Relaxed structures from a DFT study of interstitial In near the interface of amorphous Al2O3 on amorphous InGaZn4O7

They can include metastable forms and reference structures, such as a clean host or a free molecule. Learned potentials proposed many of the starting structures, and made any amorphous part.

A periodic cell (Al104Ga22In23O310Zn88, charge +2, net moment 1 μB), relaxed in HSE06:
547
Lattice="11 11 0 -11 11 0 0 0 25.5228" pbc="T T T"
Zn 3.547 15.43 0.02
Zn 0.505 1.351 0.097
O -2.475 7.75 0.138
O -5.515 14.897 0.085
O 5.489 14.888 0.138
O -2.492 18.686 0.168
Al -0.332 4.571 0.309
Zn 2.279 6.916 0.261
Zn -5.926 8.616 0.338
Al -0.337 15.654 0.267
Zn 5.109 8.636 0.364
Ga -4.415 11.513 0.374
Zn 2.199 18.03 0.393
Zn -0.519 18.927 0.376
Zn -0.528 7.774 0.46
O -3.991 9.768 0.538
Ga 6.664 11.478 0.49
In -3.598 16.804 0.475
In -3.462 5.816 0.638
O 7.006 9.703 0.561
O 3.216 8.797 0.741
O -7.795 8.884 0.735
O 3.008 5.608 1.403
O -5.004 7.2 1.403
O 6.018 7.186 1.43
Zn 8.589 13.335 1.37
O 2.966 16.628 1.412
In -2.341 13.371 1.465
O -0.358 12.408 1.609
O 3.983 12.8 1.642
O -7.149 12.885 1.618
O -0.595 1.624 1.742
Zn -0.052 10.461 1.804
O -3.261 4.013 2.03
O -4.29 12.45 1.957
O -3.387 15.252 1.961
O -0.154 15.481 2.045
O -0.156 4.49 2.089
O 0.828 7.58 2.101
In -3.247 8.448 2.06
In 7.761 8.431 2.104
O 6.872 12.356 2.09
O 0.948 18.644 2.077
In -5.453 14.221 2.225
In 5.708 14.187 2.229
Zn 4.474 6.489 2.409
Zn 4.447 17.508 2.365
Zn 1.358 5.69 2.546
O -2.31 6.615 2.525
Zn 2.371 8.801 2.571
Zn -8.516 8.962 2.595
Zn 1.337 16.729 2.579
Zn 10.693 10.99 2.702
O -1.4 9.451 2.798
O -2.048 17.838 2.807
O 9.503 9.505 2.852
O 1.676 10.618 2.914
O -9.376 10.683 3.003
Ga 3.072 11.906 2.98
Ga -7.998 11.996 3.01
Zn 0.41 13.706 2.982
Zn 0.285 2.812 3.13
O -6.138 15.858 3.334
O 4.846 15.854 3.282
In -2.005 15.938 3.535
Zn -0.469 18.877 3.464
In -2.077 4.841 3.621
Zn -0.548 7.72 3.555
O -7.201 7.87 3.644
O 3.775 7.885 3.609
O -4.041 9.546 3.578
O 6.949 9.525 3.637
Zn -4.895 11.483 3.589
O -6.737 10.826 3.665
O 2.203 13.387 3.736
O 2.083 2.429 3.77
O 4.389 10.977 3.856
Zn 6.297 11.676 3.86
Zn 5.196 9.027 4.289
O -5.922 13.368 4.269
O 5.543 13.538 4.323
O 1.943 5.448 4.426
Ga -2.288 10.126 4.396
Zn -5.62 8.788 4.457
Ga 8.652 10.071 4.526
O -0.682 14.402 4.513
O 1.901 16.433 4.464
O -3.246 11.755 4.604
Zn -2.29 13.338 4.572
In 3.423 14.826 4.581
O -0.82 3.413 4.676
In 3.374 3.806 4.667
O 10.271 11.223 4.728
Zn -5.257 5.65 4.841
Zn -4.998 16.357 4.838
O 0.916 8.395 4.866
Zn 1.007 10.375 4.899
O -3.469 14.965 4.878
O 0.844 19.322 4.909
O -1.055 6.308 5.007
Zn -10.006 10.322 5.027
Zn 2.575 7.284 5.078
O -0.776 11.087 5.149
Zn 2.59 18.297 5.092
O -3.429 5.009 5.26
O 7.654 11.432 5.323
O -1.307 17.024 5.33
O 6.545 6.977 5.625
O -4.69 7.314 5.57
O -2.1 8.659 5.563
Zn -6.838 11.306 5.574
In 0.369 4.834 5.73
O -1.942 19.729 5.732
Ga -2.883 6.898 5.847
Zn 4.214 11.306 5.784
In 0.364 15.805 5.805
Zn -1.561 1.566 5.922
Ga -2.721 18.076 6.029
O 5.199 9.591 6.133
O -5.726 9.778 6.128
In -4.828 13.875 6.144
O -6.33 15.528 6.089
O 4.594 15.579 6.066
O -8.67 11.12 6.159
O 2.329 11.118 6.172
In 6.433 14.155 6.168
O 1.811 3.559 6.641
In -0.318 7.98 6.569
Zn -1.571 11.809 6.691
O 1.709 14.501 6.735
In -0.201 18.981 6.741
O 3.263 7.681 6.836
O -7.731 7.774 6.845
Zn 6.658 10.749 6.893
Zn 1.534 1.628 6.983
O -5.992 12.383 6.965
O 5.343 12.371 6.978
Zn 5.302 7.952 7.121
Zn 1.538 12.566 7.093
O 8.185 13.426 7.138
Zn -4.515 10.897 7.163
O -3.266 12.432 7.239
Zn -5.64 8.183 7.277
O 0.569 6.17 7.38
Zn 2.677 9.505 7.469
Zn -8.291 9.593 7.504
O 0.634 17.161 7.461
O -0.282 1.486 7.594
O -2.206 7.026 7.655
O 0.713 9.309 7.7
O 0.764 20.428 7.717
O -2.105 18.106 7.829
O -0.233 12.435 7.915
Zn 4.709 16.103 7.935
Zn 4.801 4.995 7.971
O -4.551 14.934 8.031
Zn 2.327 6.745 8.236
O 6.257 15.001 8.156
Zn 2.402 17.807 8.271
Zn -1.277 2.881 8.538
Ga 1.983 3.819 8.503
O -5.384 6.728 8.532
O 5.69 6.667 8.511
O -4.319 9.525 8.533
O 6.798 9.694 8.484
Zn 4.26 12.137 8.583
Ga 2.04 14.809 8.554
Zn -6.838 12.161 8.668
Zn 0.058 21.902 8.716
Zn -3.712 5.604 8.85
Zn 0.136 10.688 8.845
Zn 7.029 13.349 8.802
Zn -3.608 16.606 8.834
Zn -0.728 5.755 8.926
O -7.163 10.265 8.938
O 3.786 10.269 8.886
O -8.504 13.101 8.921
O 2.58 13.081 8.921
Zn -3.896 13.351 8.89
Zn -0.941 13.854 8.988
Zn -0.686 16.774 9.005
O 3.189 5.072 9.061
O 3.169 16.11 9.109
In -2.651 8.5 9.173
O -2.194 4.5 9.309
In 8.334 8.601 9.275
O -2.116 15.443 9.304
O 0.417 4.056 9.403
O 0.526 15.05 9.554
O -1.529 10.14 9.757
O 9.545 10.186 9.769
O 2.412 7.678 9.878
O -5.308 12.417 9.926
O 5.71 12.4 9.926
O 2.436 18.695 9.929
Zn 5.725 10.254 10.107
O 8.593 13.072 10.088
Zn -5.293 10.235 10.176
O -2.366 13.066 10.166
O -0.544 7.143 10.264
O -9.807 10.984 10.328
O -3.451 7.067 10.42
Zn 5.557 7.249 10.368
Zn -5.466 7.281 10.395
O 1.212 10.955 10.408
O -3.428 18.059 10.425
O -0.496 18.119 10.357
In -8.142 9.612 10.721
In 2.884 9.579 10.701
Ga -2.416 11.378 10.906
Ga 8.59 11.418 10.876
In -8.846 12.707 11.031
In 2.209 12.693 11.044
Ga -2.556 3.705 11.102
Ga 1.099 7.255 11.06
Ga 1.143 18.271 11.127
Zn 3.473 5.119 11.207
O 4.807 8.824 11.208
Ga -2.566 14.696 11.189
Zn 3.505 16.121 11.229
O -6.223 8.837 11.27
O -4.387 14.906 11.318
O 6.622 14.913 11.328
Zn 0.421 4.407 11.374
O -3.835 10.446 11.448
O 7.225 10.36 11.365
Ga -5.591 13.47 11.401
Ga 5.437 13.479 11.386
Zn -0.2 9.977 11.54
O -7.281 14.197 11.498
O 3.737 14.193 11.503
Zn 0.466 15.427 11.527
Zn -0.193 21.002 11.469
Zn -2.001 6.957 11.736
O -1.383 4.949 11.84
O -7.456 11.334 11.802
O 3.583 11.3 11.785
Zn -1.991 17.964 11.768
O 4.956 6.142 11.927
O -1.376 15.935 11.87
O -6.029 6.147 11.953
O 1.721 5.767 12.052
O 1.226 8.78 12.066
O 1.764 16.781 12.111
O 1.232 19.832 12.086
O 0.73 2.681 12.177
O 9.789 11.448 12.243
O 0.748 13.642 12.19
O -1.198 11.443 12.253
O -1.57 8.657 12.664
O -1.568 19.661 12.682
Zn -4.508 5.301 12.779
Zn -4.535 16.306 12.781
O -2.536 2.666 12.885
O -2.54 13.654 12.919
Zn -6.252 7.843 12.998
Zn 4.755 7.85 12.966
Zn -3.24 9.573 13.062
Zn 7.777 9.599 13.052
O -5.354 12.647 13.137
O 5.671 12.638 13.117
Ga -0.807 2.016 13.166
Ga -0.8 13.01 13.186
Al -6.858 11.542 13.418
Al 4.175 11.532 13.399
O -2.985 6.247 13.617
O -2.998 17.242 13.614
Zn 0.04 8.547 13.729
Zn 0.042 19.581 13.734
Zn -1.323 5.291 13.802
Zn -1.33 16.309 13.841
O 3.034 7.541 13.883
O 3.032 18.542 13.909
Al 2.032 6.082 14.038
O -4.641 8.332 14.111
O 6.349 8.33 14.103
Ga -3.889 13.425 14.139
Ga 7.13 13.436 14.117
Zn -6.691 14.269 14.077
Zn 4.322 14.263 14.073
Al 2.044 17.076 14.069
Zn 1.578 2.7 14.171
O 2.727 4.438 14.248
O 3.215 12.658 14.232
Zn 1.595 13.676 14.188
O 0.246 6.653 14.26
O -6.76 9.997 14.336
O 4.246 9.991 14.325
O -7.802 12.671 14.266
O -4.816 15.076 14.336
O 6.189 15.074 14.34
O 2.734 15.422 14.262
O 0.25 17.665 14.26
O 0.215 1.267 14.445
O -0.484 3.733 14.409
O -0.47 14.738 14.401
O 0.206 12.271 14.478
O -3.78 10.647 14.625
O 7.21 10.646 14.616
O 1.249 9.639 14.839
Al 2.871 8.937 14.935
O 1.254 20.648 14.869
Al -3.423 7.317 14.983
Al -8.129 8.94 14.955
Al -3.434 18.323 14.976
Al -5.203 9.768 15.253
Al 5.794 9.762 15.255
Al -10.628 11.019 15.581
Al 0.375 10.998 15.583
O -3.197 12.89 15.78
O 7.804 12.894 15.766
O -1.965 18.829 15.844
O -1.961 7.839 15.853
O 4.352 5.693 16.011
O 1.86 6.039 16.015
O -1.28 10.428 15.976
O 9.716 10.426 15.956
Al -2.867 11.184 15.995
Al 8.131 11.187 15.982
O 4.356 16.681 16.018
O 1.852 17.012 16.022
Al -0.247 3.782 16.122
Al 0.218 6.71 16.087
Al -0.237 14.768 16.12
Al -5.106 15.779 16.057
Al 5.903 15.776 16.059
Al 0.214 17.699 16.082
Al 2.974 4.439 16.157
O -4.174 6.373 16.238
O -6.41 14.247 16.16
O 4.583 14.23 16.156
Al 2.984 15.416 16.167
O -4.174 17.37 16.234
O 1.489 3.277 16.27
O 1.496 14.253 16.279
O -5.671 11.169 16.55
O -0.887 5.431 16.601
O -7.806 8.424 16.595
O 3.193 8.45 16.584
O 5.318 11.161 16.559
O -0.896 16.417 16.584
O -4.647 8.899 16.696
O 6.37 8.902 16.695
O -3.608 4.158 16.982
Al -1.268 8.969 16.979
O -3.609 15.155 16.971
Al -1.271 19.966 16.96
O 0.338 8.21 17.071
O 0.923 11.523 17.086
O -10.119 11.566 17.09
Al -6.164 12.784 17.111
Al 4.829 12.777 17.119
O 0.328 19.189 17.069
O -1.162 2.884 17.253
O -1.149 13.867 17.251
Al 3.481 6.506 17.385
Al 3.498 17.491 17.395
Al 1.606 2.022 17.544
Al -2.461 5.378 17.539
Al -3.039 13.544 17.53
Al 7.951 13.537 17.525
Al -2.472 16.384 17.519
Al 1.61 12.997 17.554
O -3.269 11.005 17.735
O 7.73 11.022 17.722
Al -4.585 7.462 17.792
Al 6.405 7.465 17.788
Al 1.934 8.694 17.817
Al 1.922 19.653 17.817
O 3.066 4.738 17.937
O -7.725 12.541 17.931
O 3.084 15.718 17.946
Al -4.927 10.242 17.959
Al 6.076 10.251 17.97
O 3.28 12.54 17.962
O -4.834 13.336 18.206
O 6.157 13.338 18.207
O -5.99 6.579 18.432
O 4.998 6.58 18.42
O -3.226 6.609 18.572
O 2.401 7.226 18.609
O -3.238 17.604 18.563
O 2.408 18.196 18.611
O -1.511 9.441 18.68
O -1.526 20.436 18.657
O -8.8 10.036 18.822
O 1.079 2.961 18.938
O 2.217 10.052 18.867
O 1.082 13.941 18.945
Al -0.826 3.085 19.096
O -1.844 4.591 19.098
O -5.003 8.831 19.074
O 5.973 8.83 19.066
O -2.212 12.895 19.093
O 8.77 12.907 19.089
Al -0.814 14.08 19.099
O -1.85 15.577 19.079
Al -2.072 11.137 19.236
Al 8.932 11.145 19.224
Al -7.69 11.337 19.225
O -5.93 11.128 19.295
O 5.08 11.136 19.33
Al 3.324 11.359 19.282
Al 2.488 4.204 19.485
Al 2.51 15.19 19.497
Al -5.273 14.106 19.708
Al 5.731 14.096 19.719
O -4.563 4.69 20.048
O 1.107 5.326 20.042
O -4.574 15.701 20.04
O 1.128 16.311 20.046
Al -1.006 19.51 20.047
Al -2.832 5.644 20.146
Al -5.817 5.933 20.061
Al 5.162 5.938 20.05
Al -0.998 8.519 20.077
O -7.07 14.114 20.088
O 3.933 14.09 20.117
Al -2.834 16.633 20.126
O 0.719 19.421 20.139
O 0.724 8.432 20.186
O 10.657 11.262 20.245
Al 2.004 6.978 20.31
O -0.312 11.25 20.295
Al 2.012 17.975 20.311
Al -9.839 10.157 20.396
Al 1.186 10.152 20.437
O -1.67 17.998 20.446
O -1.661 7.005 20.473
Al -5.957 8.638 20.547
Al 5.014 8.656 20.539
O 7.753 10.806 20.544
O 3.54 5.593 20.614
O -3.244 10.809 20.564
O 3.567 16.571 20.623
Al -4.907 11.334 20.802
O -8.569 11.426 20.763
O 2.444 11.409 20.841
O -0.51 3.046 20.935
Al 6.108 11.339 20.852
O -0.492 14.042 20.949
O -7.683 8.335 20.951
O 3.289 8.35 20.956
O -5.104 13.053 21.127
O 5.899 13.062 21.149
O -5.145 7.155 21.172
O 5.819 7.168 21.162
Al 0.521 4.393 21.382
Al 0.544 15.39 21.39
Al -0.278 1.44 21.641
O -5.696 9.989 21.632
O 5.292 9.983 21.647
O -1.493 20.19 21.63
O -1.477 9.191 21.665
Al -0.259 12.443 21.67
Al -6.758 13.611 21.804
Al 4.267 13.619 21.847
O 2.13 3.8 22.003
O -2.667 5.579 22.021
O 2.156 14.783 22.012
O -2.651 16.551 21.989
O 1.8 6.662 22.119
O 1.833 17.66 22.112
Al -1.987 7.316 22.188
Al -2.594 10.481 22.232
Al 8.396 10.488 22.212
Al -1.982 18.296 22.164
O -10.07 10.086 22.341
Al 3.246 5.349 22.465
O 0.937 10.083 22.475
O -1.77 12.129 22.517
O 9.227 12.123 22.518
Al 3.279 16.351 22.475
Al -8.675 11.323 22.55
Al 2.346 11.322 22.636
Al -8.022 8.073 22.719
Al 2.943 8.083 22.716
O -7.061 12.144 22.737
O 3.946 12.168 22.821
O -6.335 15.075 22.752
O 4.688 15.076 22.814
O 1.049 1.629 22.891
O -0.253 4.856 22.925
O -0.23 15.867 22.918
Al 5.936 7.237 23.023
O 7.619 7.911 22.99
O -3.384 7.979 22.983
O -4.159 11.301 23.024
O 6.832 11.318 22.968
O 1.046 12.633 22.974
O -6.789 6.831 23.135
O 4.169 6.845 23.141
Al -5.03 7.223 23.055
O -0.578 18.506 23.249
Al -2.075 4.602 23.321
O -0.604 7.509 23.322
Al -5.961 10.557 23.341
O -3.47 14.387 23.345
Al -2.044 15.582 23.281
Al -0.403 20.315 23.333
Al -0.399 9.305 23.421
O -7.755 9.844 23.44
Al 5.079 10.543 23.37
O 7.538 14.387 23.381
O 3.286 9.817 23.464
Al -3.122 12.677 23.484
Al 7.881 12.664 23.52
Al 0.781 6.354 23.618
Al 0.822 17.394 23.622
Al 1.614 3.276 23.709
Al 1.648 14.35 23.727
O 8.941 9.928 23.882
O -2.013 9.96 23.923
Al -5.009 15.196 23.908
Al 6.025 15.225 23.979
O 2.261 5.119 24.056
O -5.262 8.87 24.072
O 5.76 8.853 24.075
O 2.275 16.121 24.055
O -4.542 16.864 24.108
O -4.473 5.885 24.19
O 1.862 7.915 24.188
O 1.942 18.874 24.198
Al -3.32 8.908 24.532
Al 7.683 8.863 24.529
O -8.015 13.749 24.687
O 2.946 13.762 24.793
O 0.363 3.179 25.027
Al -8.902 9.575 24.956
Al 2.145 9.55 24.991
O -6.014 11.413 25.022
O 0.351 14.264 24.994
O 0.273 20.532 25.05
O -1.942 4.754 25.103
O 5.078 11.393 25.056
O -1.962 15.741 25.069
O -2.997 12.5 25.219
O 8.002 12.476 25.242
O 0.29 9.547 25.331
O 0.356 6.125 25.399
O -8.88 11.329 25.413
O 2.224 11.308 25.36
Zn 0.663 12.437 25.409
O 0.325 17.206 25.388
Zn 3.537 4.388 25.507
Al -7.444 12.351 25.486
Al 3.656 12.357 25.479
